SnCrCsSe4 (Pm) was studied in r2SCAN+rVV10, where its unsigned on-site spin magnetic moment (Cr, w/ SOC) equals 2.91 μ_B. Within r2SCAN, CaAlSn2 (I4/mmm) is found to have a perceptual lightness L* of 78, a CIE a* of -1, a b* coordinate in CIELAB colour space of -5 and a CIELAB chroma of 5. Within r2SCAN, MnLi2NaH6 (R3) is found to have an effective density of states for holes at T = 300 K of 2.1e+20 cm^-3, an energy separation to the next valence band of the same spin of 2.63 eV and an energy distance to the opposite-spin VBM of 1.29 eV. Within r2SCAN, SnPd2Mg (Fm-3m) is found to have a shear modulus of elasticity of 41.3 GPa, an E of 112 GPa, a Poisson coefficient of 0.35, a crystal density of 8.85 g/cc, a B of 127 GPa and an A^U of 2.1. Within r2SCAN, Sc2Ni3Rh3 (Pmmm) is found to have a product of resistivity and electron mean free path along the least favourable axis of 12.2 ×10⁻¹⁶ Ω m² and a spin polarization of the current of -4 %. Ir4Zr3 (R-3) was studied in r2SCAN, where its λ_dip (reflectance) equals 440 nm and its reflectivity at the dip wavelength equals 49 %. Within r2SCAN+rVV10, Pu2InLiCl8 (P2/m) is found to have an electron effective mass along [010] of 38 m0. Within r2SCAN, GaFe3Si2 (P6/mmm) (remark: metallic, and in good metals electrons carry most of the heat) is found to have a B/G of 1.54, a longitudinal sound velocity of 6.83 km s⁻¹, a sound velocity v_T (shear mode) of 4.03 km s⁻¹, an average sound speed v_avg of 4.46 km s⁻¹, a θ_Debye of 558 K and a lower limit of lattice thermal conductivity of 1.5 W/(m·K). Ba6Ti5OS15 (C2221) was studied in r2SCAN, where its first-neighbor distance r(Ti–O) equals 1.85 Å, its first-neighbor distance r(Ti–S) equals 2.27 Å and its first-neighbor distance r(Ba–S) equals 3.15 Å. AgNaGeBr4 (Imma) was studied in HSE06, where its computed direct gap E_g^dir equals 3.34 eV and its computed band gap with SOC equals 3.13 eV. RuBiCaO6 (P-31c) was studied in r2SCAN, where its unsigned on-site spin magnetic moment (Ru, w/ SOC) equals 1.44 μ_B. CoMnCr2 (P4mm) was studied in r2SCAN, where its saturation magnetisation μ_0M_s equals 0.96 T and its spin polarization ratio at the Fermi level equals 76 %.